Computed values

MgCdZnO3 [P3m1]; r²SCAN; electron band mass 0.23 m₀
Rb2LiOCl [P4/mmm]; MS0; electron band mass 0.44 m₀
Ge1 K2 Mg1 Te4 [I-42m]; r²SCAN; electron band mass 0.39 m₀
Lu1 O3 Y1 [P21/m]; N12; electron band mass 0.57 m₀